The point defect Pd_Hf^{×} in MgHf2Pd9 [P4/mmm] (24-atom cell) was studied in DFT-r2SCAN, where its density of states within about 0.4 eV of the Fermi energy equals 0.701 states/eV per atom.

a CoNbGe2(101) slab [P4/nmm] (13.5 Å film) was studied in DFT-HSE06, where its work function Φ equals 4.7 eV.

Within DFT-PBEsol, Fe6GaSi [P4/mmm] is found to have a density of states within about 0.4 eV of the Fermi energy of 0.954 states/eV per atom, a spin polarization near the Fermi level of -6.14 %, a largest on-site spin moment of 2.498 Bohr magnetons, a magnetocrystalline anisotropy K per atom (K > 0 for an easy axis) of -0.006 meV atom⁻¹, a magnetocrystalline anisotropy energy per unit volume (positive values favor an easy axis) of -0.087 MJ/m³ and an orbital contribution to the magnetic moment of the most magnetic element of 0.039 Bohr magnetons.

The point defect N_B (7-fold site) in NiB4 [R-3m] (1 in 52) was studied in DFT-PBEsol, where its ΔE_sub equals 1.1 eV.